DFT results

crystal	theory	remark	mean Fermi velocity ⟨v_F⟩ [10⁵ m/s]
CsCl-type TiOs	LDA	doubtful	7.067